According to GGA-PBE, a (100)-oriented MoGeSi surface (No. 65) (9.3 Å film) has a surface energy of 1.84 J/m^2. According to rigid-ion Morse (force field), the (001) surface of rock-salt SrO (Fm-3m) (13.0 Å film) has a surface energy of 0.59 J/m^2. According to GGA-PBEsol, a (11-20)-oriented Co6Cu surface (No. 166) (4.9 Å film) has a surface energy of 2.75 J/m^2. At the PET-OMAD-S (machine-learned potential) level, a (010)-oriented GeC5Si2 surface (No. 8) (7.5 Å film) shows a surface energy of 2.33 J/m^2. According to GGA-PBE, the (001) surface of alpha-cristobalite GeO2 (P41212) (7.3 Å film) has a surface energy of 1.36 J/m^2. According to GGA-PBE, a (110)-oriented fcc elemental lithium surface (6.1 Å film) (remark: doubtful: it includes the strain energy of another functional's geometry) has a surface energy of 0.53 J/m^2. According to GGA-PBEsol, a (110)-oriented TiNbCu2 surface (No. 99) (6.6 Å film) has a surface energy of 2.19 J/m^2. At the PW91 level, a (110)-oriented zinc blende cadmium monosulfide surface (8.4 Å film) (remark: doubtful: it includes the strain energy of another functional's geometry) shows a surface energy of 0.43 J/m^2. At the GGA-PBEsol level, the (010) surface of GaAlNP (Cm) (7.0 Å film) shows a surface energy of 0.84 J/m^2. According to PET-MAD-S 1.6 (machine-learned potential), a (10-11)-oriented BaSr4 surface (No. 166) (10.9 Å film) has a surface energy of 0.41 J/m^2. According to r2SCAN meta-GGA, a (100)-oriented surface of hafnium silicon selenide (HfSiSe) (No. 129) (7.1 Å film) (remark: doubtful: it includes the strain energy of another functional's geometry) has a surface energy of 1.75 J/m^2. According to PET-MAD-S 1.6 (machine-learned potential), a (11-20)-oriented SrZn2N2 surface (No. 164) (5.4 Å film) has a surface energy of 1.25 J/m^2. According to GGA-PBEsol, a (010)-oriented ZrTaN2 surface (No. 12) (7.6 Å film) has a surface energy of 2.67 J/m^2. At the GGA-PBEsol level, a (100)-oriented TiCd surface (No. 129) (4.3 Å film) shows a surface energy of 1.60 J/m^2. According to r2SCAN meta-GGA, a (100)-oriented monoclinic gallium sesquioxide surface (17.9 Å film) has a surface energy of 0.68 J/m^2. According to DFT-LDA, the (101) surface of theta-Al2Cu (I4/mcm) (9.5 Å film) (remark: doubtful: it includes the strain energy of another functional's geometry) has a surface energy of 1.38 J/m^2. According to GGA-PBEsol, a (100)-oriented wurtzite-derived zinc silicon nitride surface (10.5 Å film) has a surface energy of 2.08 J/m^2. According to GGA-PBE, a (111)-oriented cubic palladium diselenide surface (11.0 Å film) has a surface energy of 0.59 J/m^2. According to RPBE, a (100)-oriented surface of sodium zinc antimonide (NaZnSb) (No. 129) (4.4 Å film) (remark: doubtful: it includes the strain energy of another functional's geometry) has a surface energy of 0.36 J/m^2. At the PW91 level, the (100) surface of Nb2AsP (Imm2) (5.0 Å film) (remark: doubtful: it includes the strain energy of another functional's geometry) shows a surface energy of 2.39 J/m^2. According to PET-OMat-S (machine-learned potential), the (111) surface of Rb2SbCl6 (Fm-3m) (5.8 Å film) has a surface energy of 0.04 J/m^2. At the GGA-PBE level, a (11-20)-oriented PtTe surface (No. 166) (5.9 Å film) shows a surface energy of 0.88 J/m^2. According to LDA (VWN), a (010)-oriented surface of indium monoiodide (InI) (No. 63) (12.4 Å film) (remark: doubtful: it includes the strain energy of another functional's geometry) has a surface energy of 0.16 J/m^2. According to MACE-MPA-0 (machine-learned potential), the (001) surface of CoB (Pnma) (3.9 Å film) has a surface energy of 2.46 J/m^2. At the GGA-PBE level, a (100)-oriented surface of lanthanum copper oxysulfide (LaCuOS) (No. 129) (6.0 Å film) shows a surface energy of 0.74 J/m^2. At the RPBE level, a (110)-oriented TiCoCuAl surface (No. 99) (5.9 Å film) shows a surface energy of 1.66 J/m^2. According to PET-OMat-S (machine-learned potential), a (11-20)-oriented Ge3Si3C2 surface (No. 156) (6.7 Å film) has a surface energy of 0.45 J/m^2. At the GGA-PBEsol level, a (11-20)-oriented surface of cesium hexafluoroniobate(V) (CsNbF6) (No. 148) (8.0 Å film) shows a surface energy of 0.07 J/m^2. At the PBE+D3 level, a (110)-oriented surface of disodium tetrasulfide (NaS2) (No. 122) (10.3 Å film) (remark: doubtful: it includes the strain energy of another functional's geometry) shows a surface energy of 0.43 J/m^2. At the SevenNet-0 (machine-learned potential) level, a (11-20)-oriented surface of caesium hexafluorobismuthate (CsBiF6) (No. 148) (8.2 Å film) shows a surface energy of 0.05 J/m^2. At the PET-OMat-S (machine-learned potential) level, a (110)-oriented zircon-type hafnium(IV) silicate surface (4.6 Å film) shows a surface energy of 1.21 J/m^2. According to GGA-PBEsol, a (100)-oriented WMoGe2Si2 surface (No. 12) (16.0 Å film) has a surface energy of 2.19 J/m^2.